DFT results

MgNbCo2, (110)-cut slab, ~9 Å thick, outermost Co replaced by Rh by HSE06 hybrid DFT => DOS near E_F (about ±0.2 eV) 0.383 states/eV per atom
HfNiBi (Pmma, No. 51) by vdW-DF (remark: doubtful: the average over energy may be far from the value at the Fermi level itself, and can even change the other way) => DOS near E_F (about ±0.4 eV) 0.597 states/eV per atom